First-principles data

At the TASK on r2SCAN geometries level, InSb:N (F-43m, N_N = 4.5×10²⁰ cm⁻³, 3.12% of Sb sites) (periodic array of neutral dopants, at the undoped r2SCAN+rVV10 lattice, no spin-orbit coupling) (remark: not checked against measurements) shows a calculated forbidden energy gap of the dopant-free host of 0.421 eV.
At the HSE06 on r2SCAN geometries level, a Ga atom (bonded to 5 O; 3.95 Å from the defect) at interstitial H (charge +1; as a hydroxyl; nearest metals Zn at 2.4 Å, Ga at 2.4 Å, Ga at 2.5 Å, Zn at 2.6 Å and Ga at 2.7 Å) in amorphous GaZnO_x (Ga/Zn = 2/1) (remark: such values missed their lab check; a learned potential made the glass) shows a ⁷¹Ga quadrupolar coupling constant C_Q of 22.0 MHz.
At the PBEsol level, the band of the Si-O stretch of OH bonded to Si and Zr (one mode per cell) at the reacting site before the step Zr-O-H* + Hf(NMe2)4 → Zr-O-Hf(NMe2)3* + HNMe2 (earlier: ZrCl4 binds at O-H and loses Cl as HCl, then H2O replaces the grafted group's Cl with OH, releasing HCl (three times)) on α-cristobalite SiO2(101) with 4.9 single silanols per nm² (1.6 nm² cell) (remark: such values missed their lab check in r2SCAN+rVV10) shows a harmonic frequency of 831 cm^-1.
At the r2SCAN ΔSCF on r2SCAN+rVV10 geometries level, a Cl atom (bonded to 3 Rh of the surface) of the adsorbed product of the step SiCl4 → SiCl3* + Cl* on pristine rhodium (111) substrate (coverage 1.01 per nm²) (remark: its lab check passed, but had no case like this; the product may have lower forms) shows a Cl 2p3/2 binding energy (referenced to the Fermi level, calibrated to one measured line) of 198.56 eV.
At the LAK on r2SCAN geometries level, an O atom (bonded to 2 Ga and 1 Zn at 1.85 to 1.96 Å) in amorphous InGaZnO4 (cooled at 3 K/ps) (defect-free, quenched sample 6) (remark: such values missed their lab check; a learned potential made the glass) shows an electric quadrupole coupling constant C_Q of the O-17 nucleus of 4.52 MHz.
According to HSE06-D3(BJ)//r2SCAN+rVV10, the reaction O-H* + O-MoCl4* → (O)2MoCl3* + HCl (later ligand exchange; following O-H* + MoCl5 → O-MoCl4* + HCl; the grafted Mo is bonded to one O of the surface) on hydroxyl-covered α-Al₂O₃(0001) surface bearing 15.3 bridging OH groups nm⁻² (1.37 nm² cell) (remark: not checked against measurements) has a ΔEr at the best site identified, products at infinite separation of 0.56 eV.
At the ωB97M-V/SMD//B3LYP-D4 with no outer waters level, the aqueous [Fe(C₃H₃O₄)(H₂O)₅]⁺ ion (octahedral, quintet, ligand bound by 1 carboxyl O, protonated at carboxyl O; ligand, in any protonation state: malonate) shows a Wiberg bond index between Fe and the carboxyl O of the ligand of 0.22 and a Fe–OH2 Wiberg bond index of 0.15.
At the r2SCAN+rVV10 level, the band of the antisymmetric N-H stretch of weakly hydrogen-bonded NH2 bonded to Al (2 modes per cell) at the reacting site before the step N-H* + N-Hf(NH2)3* → (N)2Hf(NH2)2* + NH3 (earlier: HfCl4 binds at N-H and loses Cl as HCl, then NH3 replaces the grafted group's Cl with NH2, releasing HCl (three times)) on (NH₂ + H)/AlN(101̄0) at full coverage (one NH₂ atop each surface Al, one H atop each surface N) (0.9 nm² cell) (remark: rough for a hydrogen-bonded group) shows an anharmonic vibrational frequency in the Morse approximation of 3406 cm^-1.
At the DD-PBE0 on HSE06 geometries level, a Ca-for-Hf substitution paired with a Ta-for-Hf substitution (Ca_Hf–Ta_Hf) in m-hafnium(IV) oxide (charge 0, spin 1/2, about C1 symmetry, nucleus: Hf with 7 O at 2.02 to 2.36 Å, 2.04 Å from the atom with the most spin) (remark: this charge is never the stable one) shows a net spin within the atom's Voronoi cell of -0.015 electrons.
At the r2SCAN on r2SCAN+rVV10 geometries level, a C atom (bonded to 3 H and C) of intact adsorbed BuSH on hydroxylated monoclinic ZrO2(-111), with 4.5 bridging OH per nm² (coverage 0.75 per nm²) (remark: at best metastable, as a reacted form is lower; a bond of the surface opens) shows a Bader charge on C in the ground state of 0.01 e, a Q_Bader of C (final state, incl. core-hole charge) of -1.11 e and a ΔN_Bader of the adsorbate (core-hole state minus ground state, overestimates charge transfer) of 0.08.
According to PBE0-D3(BJ)/SMD//B3LYP-D4, the reaction of HF with WO₂(OH)–OWO₂OH (model compound for WO₃) that cleaves the W–O linkage in aqueous solution (no further explicit waters, etchant at 1 mol/L, a path on which the metal first binds the new group) (remark: this method missed its lab check; the change with temperature is unreliable; the metal has fewer neighbors than in many solids, so may react far more easily than its film; the metal may hold too few waters; ωB97M-V's barriers on metals are below measured ones; forms with a further bridge, which can be much lower, were left out) has a log10 of the Eyring rate constant per bond (s⁻¹) at 80 °C and 1 M etchant of 6.3.
According to r2SCAN, Ca solute in rhenium (space group P6₃/mmc) (remark: this method missed its lab check on differences between solutes; may not be converged with the cell's size; this route is in doubt) has an equilibrium activation energy for diffusion by the vacancy mechanism, relative to its most stable site of 4.00 eV.
At the r2SCAN+rVV10 level, the reaction Ga-N-H* + Ti(NMe2)4 → Ga-N-Ti(NMe2)3* + HNMe2 (next cycle's ligand exchange; following N-H* + GaMe3 → N-GaMe2* + CH4 and then N-GaMe2* + NH3 → N-GaMe(NH2)* + CH4 and then N-GaMe(NH2)* + NH3 → N-Ga(NH2)2* + CH4; the grafted Ga is bonded to one N and one NH2 of the surface) on β-Si₃N₄(0001) slab with 6.0 NH₂ and 6.0 NH surface sites per nm² (1.50 nm² cell) (remark: not checked against measurements) shows a ΔE_ads of the pre-reaction complex (negative when bound) of -0.94 eV, an E_rxn (non-interacting reactants to non-interacting products) of -0.36 eV, a ΔE_rxn (separated reactants → separated products, best site found) of -0.60 eV, a ΔE_rxn from separated reactants to products still adsorbed on the surface of -0.67 eV and a ΔE_des (gaseous product) of 0.31 eV.
At the r2SCAN+rVV10 level, a gain peak (mostly the Si-H stretch of SiH bonded to three Si; the lower in wavenumber of 2 such) in the infrared difference spectrum (after less before, reacting groups only, field normal to the surface, 20 cm-1 line width) of the step Si-H* + Hf(MeCp)2Me(OMe) → Si-Hf(MeCp)2(OMe)* + CH4 on (2×1)-reconstructed Si(100) surface with each dimer atom capped by a single H (1.2 nm² cell) (remark: the product may have lower forms) shows a harmonic frequency of 2138 cm^-1.
According to PBEsol ΔSCF on r2SCAN geometries, a Sc-for-Ga substitution paired with the H interstitial (Sc_Ga–Hᵢ) in wurtzite gallium mononitride (space group P6₃mc) (charge +1, atom: N with 1 H at 1.03 Å, 3 Ga at 2.05 to 2.06 Å and 1 Sc at 2.15 Å, 1.0 Å from the defect) (remark: such values missed their lab check) has a change in nitrogen 1s binding energy from its perfect-crystal value of 1.39 eV.
According to HISS, C_O with added H near the a-Al₂O₃/a-InGaZnO₄ interface (0.1 Å into the amorphous InGaZnO4 from interface 2) (remark: one site in one model; one charge is only metastable; the defect moves or rebonds away from this site; an unsure charge correction; its depth differs with its charge; the same calculation in HSE06 missed its lab check) has a defect level (+3/+2) above EV of a-InGaZnO₄ of 4.75 eV.
At the r2SCAN+rVV10 level, the reaction Si-O + HBr → Si-Br + H-O of one molecule with one Si-O bond in HfSiO₄ in the amorphous state (at one 1.62 Å bond picked as typical, with the attacked Si bonded to 4 O, and the leaving O to 2 Si at an angle of 138° to the bond) (remark: this method missed its lab check on reaction energies; a learned potential made the glass; other bonds change too; the search is unsure in glasses with a metal) shows a reaction Gibbs energy at 25 °C and 1 bar partial pressure of each gas of 1.30 eV, a reaction Gibbs energy at 400 °C and 1 bar partial pressure of each gas of 1.90 eV and a reaction Gibbs energy at 900 °C and 1 bar partial pressure of each gas of 2.66 eV.
According to rev-vdW-DF2//r2SCAN+rVV10, the removal of one surface atom as Si(g) on O/4H-SiC(112̄0) at 3.7 O per nm², starting from the bare surface (1.07 nm² cell) (remark: not checked against measurements; a lower structure may exist; a rebuilt layer, which a real surface needn't reach; an upper bound) has a lowest-energy removal cost among the sites examined, any ligands taken off the surface of 8.00 eV.
At the r2SCAN level, an H on metal at an O vacancy holding two H (charge +2) in amorphous In-Ga oxide (In:Ga = 3:1) (remark: such values missed their lab check, which had only other elements; a learned potential made the glass; some sites include a lasting rearrangement of the glass) shows an absolute ²H quadrupole coupling constant C_Q, averaged over 8 sites of 0.056 MHz, a smallest absolute ²H quadrupole coupling constant C_Q among 8 sites of 0.021 MHz, a ²H nuclear quadrupole coupling constant C_Q (absolute value, maximum over 8 sites) of 0.099 MHz and a ²H C_Q magnitude std. dev. (1σ, 8 sites) of 0.030 MHz.
At the optB88-vdW//rev-vdW-DF2 level, cleavage of Ni(CH₂CHCH₂)₂* into Ni(CH₂CHCH₂)(CH₂CCH₂)* + H* on a δ-Ni₂Si(100) slab (cell axes b < a < c) terminated by Ni and pre-covered by 5.7 Cl per nm² (1.05 nm² cell) (remark: the same calculation in rev-vdW-DF2 missed its lab check on clean surfaces' barriers; the layer rearranges into a higher form than its reference, and a lower one may exist; DFT didn't follow the whole path; it binds differently on the clean surface) shows a transition-state destabilisation relative to the clean surface, both energies referenced to the gas (positive = less stable) of 1.31 eV.
At the r2SCAN level, an Au-for-Y substitution (Au_Y) in YAG (yttrium aluminium garnet) (space group Ia3̄d) (remark: the spin is unsure) shows a number of unpaired electrons in the +2 charge state of 2, a number of unpaired electrons in the +1 charge state of 1, a number of unpaired electrons in the 0 charge state of 0.0, a number of unpaired electrons in the -1 charge state of 1, a number of unpaired electrons in the -2 charge state of 0.0 and a μ_Au in the PAW sphere at defect charge state q = +2 of 0.39 Bohr magnetons.
According to r2SCAN, S on O's site next to interstitial O in beta-Ga2O3 (space group C2/m) (in its lowest form at each charge) (remark: not checked against measurements) has an algebraically smallest eigenvalue of Pij, the elastic dipole tensor, in the 0 charge state (positive if the crystal expands) of 19.1 eV, a median of the three elastic dipole tensor eigenvalues for the defect with charge 0 (positive when the crystal tends to expand) of 21.4 eV and a highest principal component of the elastic dipole tensor, P_max (charge state 0, positive for expansion of the host) of 29.8 eV.
At the ωB97M-V//ωB97X-D3(BJ) level, the gas-phase protolysis Pt(CH3)2(cod) + CH3CH2OH → Pt(CH3CH2O)(CH3)(cod) + CH4 (cod: 1,5-cyclooctadiene) (remark: this method missed its lab check on activation energies) shows an enthalpic barrier at 298 K from infinitely separated reactants along the singlet reaction path of 120.3 kJ mol⁻¹.
At the optB88-vdW//rev-vdW-DF2 level, Al(CH3)2 adsorbed on Al-terminated γ-TiAl(110) precovered with 17.5 Al per nm² (1.37 nm² cell) (remark: the same calculation in rev-vdW-DF2 missed its lab check on clean surfaces; an adsorbed state may be short-lived) shows a formation energy, ΔE_form, using solid Al, CH₄ gas and H₂ gas as references of 0.58 eV and a shift in adsorption energy vs. the clean surface (positive if weaker) of 0.16 eV.
According to r2SCAN, an O atom (bonded to 2 In and 1 Ga; 3.18 Å from the defect) at an O vacancy holding two H (charge 0; as two H on metals; the missing O was bonded to 2 In and 1 Ga; nearest metals Ga at 1.7 Å, In at 2.2 Å, In at 2.2 Å, In at 3.6 Å and Ga at 3.7 Å) in amorphous InGaO_x (In/Ga = 1/1) (remark: such values missed their lab check; a learned potential made the glass) has an electric quadrupole coupling constant C_Q of the O-17 nucleus of 3.77 MHz and an asymmetry parameter of the nuclear quadrupole interaction of 0.66.
At the HSE06 level, an O vacancy near the interface of amorphous Al2O3 on ZnO(11-20) (2.3 Å into the ZnO from interface 1, at a site bonded to 4 Zn) (remark: one site in one model; this method missed its lab check; includes rebonding) shows a ΔQ = (Σ mi ΔR_i²)^½ between charge states +2 and 0 of 14.0 amu^½ Å.
At the HSE06-D3(BJ)//r2SCAN+rVV10 level, a neutral Te atom on Ge's site in clean Ge(111)-2×2 with adatoms (1.66 nm² cell) (remark: r2SCAN+rVV10 missed its lab check; includes a rearrangement of the surface) shows a segregation energy from the sixth atomic layer to an adatom site, negative if favourable of -2.36 eV, an E_seg(L6→L1, adatom-capped), negative for favourable segregation of -2.03 eV, a ΔE_seg(6→1, 3-fold site), negative = favourable of -2.03 eV, a subsurface segregation energy from layer 6 to layer 2, negative if favored of -1.35 eV and a segregation energy from the sixth atomic layer to the third atomic layer, negative if favourable of -0.76 eV.
At the transition-state theory on RPBE//r2SCAN+rVV10 level, the ligand transfer O* + BF3 → O-BF2* + F*, which hands F to a top Zn atom (originally bonded to 3 O) on bare wz-ZnO(101̄0) (1.34 nm² cell) (remark: not checked against measurements; a higher saddle may lie on the way; the saddle covers only a later part of the step) shows a log10 of the rate constant (s⁻¹) from the adsorbed state at 150 °C of 8.9, a log10 of the rate constant (s⁻¹) from the adsorbed state at 250 °C of 9.7 and a log10 of the rate constant (s⁻¹) from the adsorbed state at 350 °C of 10.3.
According to r2SCAN+rVV10, one NO molecule in TiSi₂O₆ in the amorphous state (at one cell's lowest site, centred 2.79 Å from the nearest atom of the undisturbed glass, closest contact N to Ti 2.64 Å, at rest) (remark: a learned potential made the glass; the search can miss sites where the gas takes an electron or reacts) has a highest harmonic vibrational wavenumber of the guest in the rigid glass of 2000 cm^-1, a 2nd highest harmonic frequency of the guest (host atoms fixed) of 200 cm^-1, a 3rd highest harmonic vibrational wavenumber of the guest in the rigid glass of 160 cm^-1, a harmonic wavenumber ν̃ of the 4th highest guest mode in a rigid glass matrix of 110 cm^-1, a harmonic wavenumber ν̃ of the 5th highest guest mode in a rigid glass matrix of 70 cm^-1 and a harmonic wavenumber ν̃ of the 6th highest guest mode in a rigid glass matrix of 50 cm^-1.
According to rev-vdW-DF2, HCOO on Cl-precovered Mo(321) (7.2 Cl/nm²) (1.11 nm² cell) has a shortest interfacial O–Mo bond, adsorbate O to surface Mo of 2.11 Å, a longest O–C bond in the adsorbed species of 1.27 Å and a C-H bond length of the adsorbed species of 1.10 Å.
According to r2SCAN molecular dynamics, the recoil ejection of F from the surface of pristine Al(100) after an uptake of 6.3 F atoms nm⁻² (kick along the outward normal to the F atom, which has 1 F-Al bond to the surface and is outermost, 1.27 nm² cell at 0 K, one trajectory after a recoil of 8.199 eV) has a F restoring force (t = 6.16 fs) of 4.59 eV/Å, a F restoring force (t = 13.51 fs) of 3.55 eV/Å, a F restoring force (t = 21.03 fs) of 2.67 eV/Å, a F restoring force (t = 32.28 fs) of 1.30 eV/Å, a F restoring force (t = 45.99 fs) of 0.55 eV/Å and a F restoring force (t = 58.79 fs) of 0.27 eV/Å.
According to r2SCAN, an O atom (bonded to 2 Ga and 2 Zn; 3.12 Å from the defect) at an O vacancy (charge 0; the missing O was bonded to 2 Ga and 2 Zn; nearest metals Ga at 1.5 Å, Zn at 1.5 Å, Ga at 1.9 Å, Zn at 2.9 Å and Ga at 3.5 Å) in amorphous Ga-Zn oxide (Ga:Zn = 1:2) (remark: such values missed their lab check; a learned potential made the glass) has an electric quadrupole coupling constant C_Q of the O-17 nucleus of -2.10 MHz and an asymmetry parameter of the nuclear quadrupole interaction of 0.73.